{"compound": "amorphous In-Ga-Zn oxide (In:Ga:Zn = 1:2:1)", "system": "O vacancy holding one H (charge -1; with two electrons trapped on metals)", "method": "r2SCAN meta-GGA", "remark": "not checked against measurements; a learned potential made the glass; without the cell's charged background, about 0.2 eV higher per unit of positive charge; with the core hole its sign may differ; some sites may ionize in a larger cell; some sites aren't minima in HSE06; some sites include a lasting rearrangement of the glass; most sites are probably less stable than at charge +1", "initial-state O 1s binding-energy shift (averaged over the O within 4 Å of the defect, relative to the same atoms without it, mean over 28 sites) [eV]": -0.08, "initial-state O 1s binding-energy shift (averaged over the O within 4 Å of the defect, relative to the same atoms without it, lowest of 28 sites) [eV]": -0.27, "initial-state O 1s binding-energy shift (averaged over the O within 4 Å of the defect, relative to the same atoms without it, highest of 28 sites) [eV]": 0.11}
{"compound": "amorphous oxide with a metal composition of In:Ga:Zn = 4:1:1", "system": "O atom (bonded to 3 In and 1 Ga; 2.53 Å from the defect) at an O vacancy holding one H (charge +1; as H on metal; the missing O was bonded to 2 In, 1 Ga and 1 Zn; nearest metals Ga at 1.6 Å, Zn at 2.1 Å, In at 2.4 Å, In at 2.5 Å and Ga at 3.2 Å)", "method": "r2SCAN meta-GGA", "remark": "not checked against measurements; a learned potential made the glass; without the cell's charged background, about 0.2 eV higher per unit of positive charge; with the core hole its sign may differ", "initial-state O 1s binding-energy shift (relative to its element's mean in the defect-free film) [eV]": 0.33, "initial-state O 1s binding-energy shift (relative to the same atom without the defect) [eV]": 0.07}
{"compound": "amorphous In-Zn oxide (In:Zn = 1:2)", "system": "O atom (bonded to 1 In and 3 Zn; 3.92 Å from the defect) at interstitial H (charge -1; as a hydroxyl; nearest metals Zn at 2.3 Å, In at 2.4 Å, Zn at 2.5 Å, Zn at 2.6 Å and In at 3.1 Å)", "method": "r2SCAN meta-GGA", "remark": "not checked against measurements; a learned potential made the glass; it may ionize in a larger cell; metals trap two of the electrons, and in HSE06 such forms are almost never as stable as charge +1; includes a lasting rearrangement of the glass; without the cell's charged background, about 0.2 eV higher per unit of positive charge; with the core hole its sign may differ", "initial-state O 1s binding-energy shift (relative to its element's mean in the defect-free film) [eV]": 0.21, "initial-state O 1s binding-energy shift (relative to the same atom without the defect) [eV]": 0.11}
{"compound": "amorphous In-Ga oxide (In:Ga = 1:2)", "system": "O atom (neighbours Ga at 2.02 Å (which has 4 O), In at 2.10 Å (5 O), Ga at 2.20 Å (5 O), In at 2.23 Å (5 O); 2.4 Å from the defect) at an O vacancy (charge 0; the missing O was bonded to 3 In and 1 Ga; nearest metals Ga at 1.8 Å, In at 2.0 Å, In at 2.0 Å, In at 2.8 Å and In at 3.6 Å)", "method": "r2SCAN meta-GGA", "remark": "not checked against measurements; a learned potential made the glass; with the core hole its sign may differ", "initial-state O 1s binding-energy shift (relative to its element's mean in the defect-free film) [eV]": 0.69, "initial-state O 1s binding-energy shift (relative to the same atom without the defect) [eV]": 0.32}
{"compound": "amorphous Ga-Zn oxide (Ga:Zn = 1:5)", "system": "O atom (bonded to 3 Zn; 3.26 Å from the defect) at an O vacancy holding one H (charge +1; as H on metal; the missing O was bonded to 5 Zn; nearest metals Zn at 1.9 Å, Zn at 2.3 Å, Zn at 2.3 Å, Zn at 2.4 Å and Zn at 2.7 Å)", "method": "r2SCAN meta-GGA", "remark": "not checked against measurements; a learned potential made the glass; without the cell's charged background, about 0.2 eV higher per unit of positive charge; with the core hole its sign may differ", "initial-state O 1s binding-energy shift (relative to its element's mean in the defect-free film) [eV]": -0.46, "initial-state O 1s binding-energy shift (relative to the same atom without the defect) [eV]": -0.01}
{"compound": "amorphous indium-gallium oxide (2:1 In:Ga)", "system": "O atom (bonded to 3 In and 1 Ga; 2.90 Å from the defect) at interstitial H (charge -1; as H on metal; nearest metals In at 1.9 Å, In at 1.9 Å, Ga at 2.3 Å, In at 3.2 Å and Ga at 3.3 Å)", "method": "r2SCAN meta-GGA", "remark": "not checked against measurements; a learned potential made the glass; usually not the lowest form at this charge; without the cell's charged background, about 0.2 eV higher per unit of positive charge; with the core hole its sign may differ", "initial-state O 1s binding-energy shift (relative to its element's mean in the defect-free film) [eV]": -0.10, "initial-state O 1s binding-energy shift (relative to the same atom without the defect) [eV]": -0.06}
{"compound": "amorphous oxide with a metal composition of In:Ga:Zn = 1:3:2", "system": "O atom (bonded to 2 Ga and 1 Zn; 3.67 Å from the defect) at interstitial H (charge -1; as a hydroxyl; nearest metals Zn at 2.6 Å, Zn at 2.7 Å, Ga at 2.7 Å, In at 2.8 Å and Ga at 2.9 Å)", "method": "r2SCAN meta-GGA", "remark": "not checked against measurements; a learned potential made the glass; metals trap two of the electrons, and in HSE06 such forms are almost never as stable as charge +1; without the cell's charged background, about 0.2 eV higher per unit of positive charge; with the core hole its sign may differ", "initial-state O 1s binding-energy shift (relative to its element's mean in the defect-free film) [eV]": 0.02, "initial-state O 1s binding-energy shift (relative to the same atom without the defect) [eV]": 0.06}
{"compound": "amorphous In-Ga oxide (In:Ga = 1:5)", "system": "O atom (bonded to 1 In and 2 Ga; 3.58 Å from the defect) at an O vacancy holding one H (charge +1; as H on metal; the missing O was bonded to 1 In and 2 Ga; nearest metals Ga at 1.9 Å, Ga at 2.1 Å, In at 2.2 Å, Ga at 3.6 Å and Ga at 3.6 Å)", "method": "r2SCAN meta-GGA", "remark": "not checked against measurements; a learned potential made the glass; without the cell's charged background, about 0.2 eV higher per unit of positive charge; with the core hole its sign may differ", "initial-state O 1s binding-energy shift (relative to its element's mean in the defect-free film) [eV]": -0.15, "initial-state O 1s binding-energy shift (relative to the same atom without the defect) [eV]": 0.11}
{"compound": "amorphous indium-zinc oxide (1:3 In:Zn)", "system": "O atom (bonded to 2 In and 2 Zn; 2.53 Å from the defect) at an O vacancy with one H 3.4 Å away (charge -1; as H on metal; the missing O was bonded to 3 In and 1 Zn; the metals nearest to the vacant site are In at 1.7 Å, Zn at 2.0 Å, Zn at 2.2 Å, Zn at 2.7 Å and Zn at 3.0 Å)", "method": "r2SCAN meta-GGA", "remark": "not checked against measurements; a learned potential made the glass; it may ionize in a larger cell; metals trap two of the electrons, and in HSE06 such forms are almost never as stable as charge +1; without the cell's charged background, about 0.2 eV higher per unit of positive charge; with the core hole its sign may differ", "initial-state O 1s binding-energy shift (relative to its element's mean in the defect-free film) [eV]": 0.03, "initial-state O 1s binding-energy shift (relative to the same atom without the defect) [eV]": -0.42}
{"compound": "amorphous Ga-Zn oxide (Ga:Zn = 5:1)", "system": "O atom (bonded to 2 Ga and 1 Zn; 2.90 Å from the defect) at interstitial H (charge +1; as a hydroxyl; nearest metals Ga at 2.4 Å, Zn at 2.5 Å, Ga at 3.0 Å, Ga at 3.1 Å and Ga at 3.2 Å)", "method": "r2SCAN meta-GGA", "remark": "not checked against measurements; a learned potential made the glass; without the cell's charged background, about 0.2 eV higher per unit of positive charge; with the core hole its sign may differ", "initial-state O 1s binding-energy shift (relative to its element's mean in the defect-free film) [eV]": -0.25, "initial-state O 1s binding-energy shift (relative to the same atom without the defect) [eV]": 0.16}
{"compound": "amorphous oxide with a metal composition of In:Ga:Zn = 1:4:1", "system": "O atom (bonded to 3 Ga; 3.78 Å from the defect) at an O vacancy holding one H (charge +1; as H on metal; the missing O was bonded to 1 In and 3 Ga; nearest metals Ga at 1.9 Å, Ga at 2.1 Å, Ga at 2.5 Å, In at 2.5 Å and Ga at 3.2 Å)", "method": "r2SCAN meta-GGA", "remark": "not checked against measurements; a learned potential made the glass; without the cell's charged background, about 0.2 eV higher per unit of positive charge; with the core hole its sign may differ", "initial-state O 1s binding-energy shift (relative to its element's mean in the defect-free film) [eV]": -0.09, "initial-state O 1s binding-energy shift (relative to the same atom without the defect) [eV]": 0.04}
{"compound": "amorphous In-Ga oxide (In:Ga = 1:1)", "system": "O atom (bonded to 3 In and 1 Ga; 2.79 Å from the defect) at interstitial H (charge -1; as a hydroxyl; nearest metals Ga at 2.4 Å, In at 2.5 Å, In at 2.6 Å, Ga at 3.1 Å and In at 3.2 Å)", "method": "r2SCAN meta-GGA", "remark": "not checked against measurements; a learned potential made the glass; metals trap two of the electrons, and in HSE06 such forms are almost never as stable as charge +1; includes a lasting rearrangement of the glass; without the cell's charged background, about 0.2 eV higher per unit of positive charge; with the core hole its sign may differ", "initial-state O 1s binding-energy shift (relative to its element's mean in the defect-free film) [eV]": 0.38, "initial-state O 1s binding-energy shift (relative to the same atom without the defect) [eV]": -0.25}
{"compound": "amorphous oxide with a metal composition of In:Ga:Zn = 1:3:6", "system": "O atom (bonded to 1 Ga and 2 Zn; to 1 Ga and 3 Zn without the defect; 3.00 Å from the defect) at interstitial H (charge -1; as a hydroxyl; nearest metals Zn at 2.2 Å, Zn at 2.4 Å, Ga at 2.4 Å, Zn at 2.7 Å and Zn at 2.8 Å)", "method": "r2SCAN meta-GGA", "remark": "not checked against measurements; a learned potential made the glass; metals trap two of the electrons, and in HSE06 such forms are almost never as stable as charge +1; includes a lasting rearrangement of the glass; without the cell's charged background, about 0.2 eV higher per unit of positive charge; with the core hole its sign may differ", "initial-state O 1s binding-energy shift (relative to its element's mean in the defect-free film) [eV]": -0.45, "initial-state O 1s binding-energy shift (relative to the same atom without the defect) [eV]": -0.17}
{"compound": "amorphous oxide with a metal composition of In:Ga:Zn = 2:3:1", "system": "O atom (bonded to 2 In and 1 Zn; 2.40 Å from the defect) at an O vacancy (charge +2; the missing O was bonded to 2 In and 1 Ga; nearest metals In at 2.1 Å, In at 2.4 Å, Ga at 2.8 Å, Ga at 3.1 Å and Zn at 3.3 Å)", "method": "r2SCAN meta-GGA", "remark": "not checked against measurements; a learned potential made the glass; includes a lasting rearrangement of the glass; without the cell's charged background, about 0.2 eV higher per unit of positive charge; with the core hole its sign may differ", "initial-state O 1s binding-energy shift (relative to its element's mean in the defect-free film) [eV]": 0.33, "initial-state O 1s binding-energy shift (relative to the same atom without the defect) [eV]": 0.62}
{"compound": "Ga2O3 (amorphous)", "system": "O atom (bonded to 3 Ga; 3.33 Å from the defect) at an O vacancy with one H 2.3 Å away (charge -1; as H on metal; the missing O was bonded to 3 Ga; the metals nearest to the vacant site are Ga at 1.0 Å, Ga at 1.7 Å, Ga at 3.0 Å, Ga at 3.5 Å and Ga at 3.6 Å)", "method": "r2SCAN meta-GGA", "remark": "not checked against measurements; a learned potential made the glass; metals trap two of the electrons; includes a lasting rearrangement of the glass; without the cell's charged background, about 0.2 eV higher per unit of positive charge; with the core hole its sign may differ", "initial-state O 1s binding-energy shift (relative to its element's mean in the defect-free film) [eV]": 0.40, "initial-state O 1s binding-energy shift (relative to the same atom without the defect) [eV]": -0.20}
{"compound": "amorphous gallium-zinc oxide (2:1 Ga:Zn)", "system": "O atom (bonded to 2 Ga and 1 Zn; 3.33 Å from the defect) at an O vacancy (charge 0; the missing O was bonded to 2 Ga and 1 Zn; nearest metals Ga at 1.4 Å, Ga at 1.7 Å, Zn at 2.1 Å, Ga at 3.5 Å and Ga at 3.8 Å)", "method": "r2SCAN meta-GGA", "remark": "not checked against measurements; a learned potential made the glass; with the core hole its sign may differ", "initial-state O 1s binding-energy shift (relative to its element's mean in the defect-free film) [eV]": 0.36, "initial-state O 1s binding-energy shift (relative to the same atom without the defect) [eV]": 0.01}
{"compound": "amorphous oxide with a metal composition of In:Ga:Zn = 2:1:1", "system": "O atom (bonded to 2 In and 1 Ga; 3.52 Å from the defect) at an O vacancy (charge +2; the missing O was bonded to 2 Ga and 1 Zn; nearest metals Ga at 1.8 Å, Zn at 1.9 Å, Ga at 2.7 Å, Ga at 2.7 Å and Ga at 3.4 Å)", "method": "r2SCAN meta-GGA", "remark": "not checked against measurements; a learned potential made the glass; without the cell's charged background, about 0.2 eV higher per unit of positive charge; with the core hole its sign may differ", "initial-state O 1s binding-energy shift (relative to its element's mean in the defect-free film) [eV]": -0.01, "initial-state O 1s binding-energy shift (relative to the same atom without the defect) [eV]": -0.03}
{"compound": "amorphous In-Ga-Zn oxide (In:Ga:Zn = 5:1:3)", "system": "O atom (bonded to 3 In and 1 Zn; 3.87 Å from the defect) at interstitial H (charge -1; as a hydroxyl; nearest metals In at 2.5 Å, In at 2.6 Å, In at 2.6 Å, Ga at 2.7 Å and Zn at 3.0 Å)", "method": "r2SCAN meta-GGA", "remark": "not checked against measurements; a learned potential made the glass; it may ionize in a larger cell; metals trap two of the electrons, and in HSE06 such forms are almost never as stable as charge +1; without the cell's charged background, about 0.2 eV higher per unit of positive charge; with the core hole its sign may differ", "initial-state O 1s binding-energy shift (relative to its element's mean in the defect-free film) [eV]": -0.10, "initial-state O 1s binding-energy shift (relative to the same atom without the defect) [eV]": 0.00}
{"compound": "amorphous oxide with a metal composition of In:Ga:Zn = 3:2:1", "system": "O atom (bonded to 1 In and 2 Ga; 3.30 Å from the defect) at an O vacancy (charge 0; the missing O was bonded to 3 In and 1 Zn; nearest metals In at 1.9 Å, Zn at 1.9 Å, In at 2.1 Å, In at 3.2 Å and Zn at 3.5 Å)", "method": "r2SCAN meta-GGA", "remark": "not checked against measurements; a learned potential made the glass; it may ionize in a larger cell; with the core hole its sign may differ", "initial-state O 1s binding-energy shift (relative to its element's mean in the defect-free film) [eV]": 0.34, "initial-state O 1s binding-energy shift (relative to the same atom without the defect) [eV]": 0.24}
{"compound": "amorphous In-Ga-Zn oxide (In:Ga:Zn = 2:1:3)", "system": "O atom (bonded to 3 In and 1 Zn; 3.46 Å from the defect) at interstitial H (charge -1; as a hydroxyl; nearest metals Zn at 2.5 Å, Zn at 2.6 Å, In at 2.8 Å, Ga at 3.0 Å and In at 3.2 Å)", "method": "r2SCAN meta-GGA", "remark": "not checked against measurements; a learned potential made the glass; it may ionize in a larger cell; metals trap two of the electrons, and in HSE06 such forms are almost never as stable as charge +1; includes a lasting rearrangement of the glass; without the cell's charged background, about 0.2 eV higher per unit of positive charge; with the core hole its sign may differ", "initial-state O 1s binding-energy shift (relative to its element's mean in the defect-free film) [eV]": -0.33, "initial-state O 1s binding-energy shift (relative to the same atom without the defect) [eV]": -0.34}
{"compound": "amorphous oxide with a metal composition of In:Ga:Zn = 3:1:2", "system": "O atom (bonded to 2 In and 1 Zn; to 3 In and 1 Zn without the defect; 2.45 Å from the defect) at an O vacancy (charge +2; the missing O was bonded to 3 In; nearest metals In at 2.5 Å, In at 2.6 Å, In at 3.0 Å, Zn at 3.2 Å and Zn at 3.4 Å)", "method": "r2SCAN meta-GGA", "remark": "not checked against measurements; a learned potential made the glass; without the cell's charged background, about 0.2 eV higher per unit of positive charge; with the core hole its sign may differ", "initial-state O 1s binding-energy shift (relative to its element's mean in the defect-free film) [eV]": 0.08, "initial-state O 1s binding-energy shift (relative to the same atom without the defect) [eV]": 0.03}
{"compound": "InGaZnO4 (amorphous)", "system": "O atom (bonded to 2 In and 2 Zn; 3.85 Å from the defect) at an O vacancy holding one H (charge -1; as H on metal; the missing O was bonded to 1 In, 1 Ga and 1 Zn; nearest metals Zn at 1.7 Å, In at 1.9 Å, Ga at 2.3 Å, Ga at 2.6 Å and Ga at 3.1 Å)", "method": "r2SCAN meta-GGA", "remark": "not checked against measurements; a learned potential made the glass; it may ionize in a larger cell; metals trap two of the electrons, and in HSE06 such forms are almost never as stable as charge +1; without the cell's charged background, about 0.2 eV higher per unit of positive charge; with the core hole its sign may differ", "initial-state O 1s binding-energy shift (relative to its element's mean in the defect-free film) [eV]": -0.37, "initial-state O 1s binding-energy shift (relative to the same atom without the defect) [eV]": 0.01}
{"compound": "amorphous In-Zn oxide (In:Zn = 2:1)", "system": "O atom (neighbours In at 2.06 Å (which has 5 O), In at 2.17 Å (6 O), In at 2.20 Å (5 O), In at 2.27 Å (5 O); 2.39 Å from the defect) at an O vacancy holding one H (charge +1; as H on metal; the missing O was bonded to 4 In; nearest metals In at 1.9 Å, In at 2.1 Å, In at 2.4 Å, In at 2.6 Å and In at 3.3 Å)", "method": "r2SCAN meta-GGA", "remark": "not checked against measurements; a learned potential made the glass; without the cell's charged background, about 0.2 eV higher per unit of positive charge; with the core hole its sign may differ", "initial-state O 1s binding-energy shift (relative to its element's mean in the defect-free film) [eV]": 0.42, "initial-state O 1s binding-energy shift (relative to the same atom without the defect) [eV]": 0.44}
{"compound": "amorphous oxide with a metal composition of In:Ga:Zn = 10:1:1", "system": "O atom (bonded to 3 In and 1 Zn; 2.44 Å from the defect) at an O vacancy (charge +2; the missing O was bonded to 3 In and 1 Zn; nearest metals In at 2.0 Å, Zn at 2.2 Å, In at 2.2 Å, In at 2.9 Å and Zn at 3.1 Å)", "method": "r2SCAN meta-GGA", "remark": "not checked against measurements; a learned potential made the glass; includes a lasting rearrangement of the glass; without the cell's charged background, about 0.2 eV higher per unit of positive charge; with the core hole its sign may differ", "initial-state O 1s binding-energy shift (relative to its element's mean in the defect-free film) [eV]": 0.43, "initial-state O 1s binding-energy shift (relative to the same atom without the defect) [eV]": 0.08}